{"compound": "monoclinic ordered ZnGa1.5Al0.5In", "space_group": "C2/m", "method": "DFT-PBEsol", "average distance between In and its 12 nearest neighbours [Å]": 2.975}